Calculated properties

When MnPtNiIn (F-43m) (under 4 GPa pressure) is calculated with PBEsol, the a-axis lattice constant is 6.129 Å, the theoretical density is 12.22 g/cm³, the mean nearest-neighbor separation is 2.654 Å and the ⟨d⟩ from the In site to its 8 NNs is 2.654 Å.
We ran r2SCAN on Au5Ag4Sb (P3m1) (under 4 GPa pressure) and found that its a-axis lattice constant is 4.493 Å, its c is 11.30 Å, its theoretical density is 12.93 g/cm³, its mean nearest-neighbor separation is 2.717 Å, its shortest Sb–X distance (X in the first shell) is 2.769 Å and its first-shell Sb bond distance (max.) is 3.249 Å.
We ran HSE06+D3 on N2O (Pnma) (under 6 GPa pressure) and found that its a-axis lattice constant is 5.482 Å, its b-axis lattice constant is 5.043 Å, its c is 5.034 Å, its theoretical density is 2.100 g/cm³, its mean nearest-neighbor separation is 1.142 Å and its shortest O–X distance (X in the first shell) is 1.184 Å. In the lab, N2O (solid, Pa-3) at ambient pressure shows a density of 1.605 g/cm³ (78 K).
We ran r2SCAN on Nb6W (R-3) and found that its a-axis lattice constant is 12.29 Å, its c is 2.828 Å, its theoretical density is 9.983 g/cm³ and its mean nearest-neighbor separation is 2.813 Å.
When Ca3RhCu (P21/m) is calculated with r2SCAN, the a-axis lattice constant is 7.754 Å, the b-axis lattice constant is 4.256 Å, the c is 8.147 Å, the theoretical density is 3.856 g/cm³, the mean nearest-neighbor separation is 2.828 Å and the lattice angle β of the conventional cell is 113.3 deg.
We ran PBEsol on UIr2Ge2 (I4/mmm) (+3% (001) biaxial strain) (remark: not the ground state) and found that its a-axis lattice constant is 4.185 Å, its c is 10.09 Å, its theoretical density is 14.42 g/cm³, its mean nearest-neighbor separation is 2.591 Å, its shortest Ge–X distance (X in the first shell) is 2.406 Å and its first-shell Ge bond distance (max.) is 2.474 Å.
When Ba2VO3H (Immm) (under 3 GPa pressure) is calculated with HSE06, the a-axis lattice constant is 3.833 Å, the b-axis lattice constant is 3.981 Å, the c is 13.24 Å, the theoretical density is 6.158 g/cm³, the mean nearest-neighbor separation is 2.169 Å and the shortest V–X distance (X in the first shell) is 1.916 Å.
When HfCo6Ge6 (P6/mmm) is calculated with r2SCAN, the a-axis lattice constant is 5.008 Å, the c is 7.680 Å, the theoretical density is 9.636 g/cm³ and the mean nearest-neighbor separation is 2.427 Å.
We ran PBE on Nd5Co2In4 (Pbam) and found that its a-axis lattice constant is 8.198 Å, its b-axis lattice constant is 18.43 Å and its c is 3.717 Å.
When Pb5Hf3Ti2O15 (R3m) (under 5 GPa pressure) is calculated with HSE06, the a-axis lattice constant is 5.667 Å, the c is 35.11 Å, the theoretical density is 9.727 g/cm³, the mean nearest-neighbor separation is 2.056 Å, the shortest Pb–X distance (X in the first shell) is 2.434 Å and the first-shell Pb bond distance (max.) is 2.547 Å.
We ran PBEsol on KU2Te6 (Immm) and found that its a-axis lattice constant is 4.156 Å, its b-axis lattice constant is 6.047 Å, its c is 23.16 Å, its theoretical density is 7.307 g/cm³, its mean nearest-neighbor separation is 3.094 Å and its shortest K–X distance (X in the first shell) is 3.565 Å.
We ran HSE06 on Cs4Ca2Cl4IBr3 (Amm2) ([010] axis strained uniaxially by -0.5%) and found that its a-axis lattice constant is 7.733 Å, its b-axis lattice constant is 7.681 Å, its c is 18.58 Å, its theoretical density is 3.371 g/cm³, its mean nearest-neighbor separation is 3.079 Å and its shortest Cl–X distance (X in the first shell) is 2.721 Å.